{"compound": "Fe4Ni", "space_group": "C2/m", "method": "EAM (force field)", "softest optical mode frequency at q = 0 (negative if unstable) [1/cm]": 127.5}
{"compound": "ordered In0.8Ga0.2As", "space_group": "Imm2", "method": "GGA-PBE", "softest optical mode frequency at q = 0 (negative if unstable) [1/cm]": 43.33}
{"compound": "TaWGe2Si2", "space_group": "C2/m", "method": "GGA-PBE", "softest optical mode frequency at q = 0 (negative if unstable) [1/cm]": 129.8}
{"compound": "RuPtO4", "space_group": "Cmmm", "method": "MACE-MPA-0 (machine-learned potential)", "softest optical mode frequency at q = 0 (negative if unstable) [1/cm]": 94.76}
{"compound": "HfMoN2", "space_group": "P-6m2", "method": "SevenNet-l3i5 (machine-learned potential)", "softest optical mode frequency at q = 0 (negative if unstable) [1/cm]": 130.4}
{"compound": "Pt2GeCO2", "space_group": "Pc", "method": "GGA-PBEsol", "softest optical mode frequency at q = 0 (negative if unstable) [1/cm]": 75.95}
{"compound": "InAl2PAs2", "space_group": "I-4m2", "method": "GGA-PBEsol", "softest optical mode frequency at q = 0 (negative if unstable) [1/cm]": 62.33}
{"compound": "ZrSnS4", "space_group": "P2/m", "method": "optB88-vdW", "softest optical mode frequency at q = 0 (negative if unstable) [1/cm]": 37.63}